| formula | space group | system | method | shortest Si–S bond length, q = +2 [Å] | displacement of Si from the lattice site in charge state +2 [Å] |
|---|---|---|---|---|---|
| galena (PbS) | #225 | Si substituting for Pb | r2SCAN+rVV10 | 2.13 | 0.81 |